With r2SCAN+rVV10, we obtain for Ta5W (C2/m) an incompressibility of 221 GPa. With r²SCAN, we obtain for Y3Pt2Ga9 (No. 71) an incompressibility of 99 GPa. Calculations on Pt2SnSi2 (No. 194) with r²SCAN yield an incompressibility of 156 GPa. Calculations on Ca7BeMo8O32 (No. 1) with r²SCAN yield an incompressibility of 73 GPa. Calculations on Zr5N6 (No. 12) with r²SCAN yield an incompressibility of 219 GPa. Calculations on K4MgCl6 (R-3c) with r2SCAN+rVV10 yield an incompressibility of 22 GPa. Calculations on Mn3Co4Sn (I4/mmm) with r²SCAN yield an incompressibility of 187 GPa. Calculations on Zr8C3N4 (No. 12) with GGA-PBEsol yield an incompressibility of 232 GPa.